r2SCAN run on Ni₃AuInBi in P3m1, No. 156, (11-20) face, 6.6 Å thin film finished: density of states within about 0.2 eV of the Fermi level = 0.688 states/eV per atom
PBEsol+SOC run on Cr₃Pt₃Au₂ in Cmmm, No. 65 (remark: not the ground state) finished: density of states within about 0.4 eV of the Fermi level = 1.032 states/eV per atom, largest spin moment on one atom = 3.217 μB, largest orbital moment on one atom, in size = 0.096 μB
r2SCAN run on SrZn₂ in P6₃/mmc, No. 194, Mg_Zn (6-fold site), 1 of 24 replaced finished: lattice constant a = 5.896 Å, lattice constant c = 9.002 Å, mean distance from the doped site to its 6 nearest neighbours = 2.806 Å, change in volume per atom = 1.565 %
r2SCAN run on Ag₄Mn₃Te₈ in R-3m, No. 166, Al_Mn, 1 of 6 replaced finished: density of states within about 0.4 eV of the Fermi level = 0.445 states/eV per atom, spin polarisation near the Fermi level = 45.55 %, net spin moment of the cell = 18.23 μB, largest spin moment on one atom = 4.167 μB